Computed values

r2SCAN gives IrCdRbBr4Cl2 (space group C2, monoclinic) (+3.6% equibiaxial strain in (100)) a distance from rubidium to the furthest atom in its first coordination sphere of 3.807 angstrom.

r2SCAN gives Cd2SrRb2S4 (space group C2/m, monoclinic) (-2% equibiaxial strain in (001)) a distance from rubidium to the furthest atom in its first coordination sphere of 4.181 angstrom and an out-of-plane strain ε⊥ for the (001) orientation of 1.111 %.

r2SCAN gives CsRbAl2S4 (space group C2) (-2% uniaxial strain along [010]) a distance from rubidium to the furthest atom in its first coordination sphere of 3.716 angstrom and an average transverse strain of 0.535 %.

r2SCAN predicts that RbHS (space group Cmcm, orthorhombic) has a distance from rubidium to the furthest atom in its first coordination sphere of 3.909 angstrom.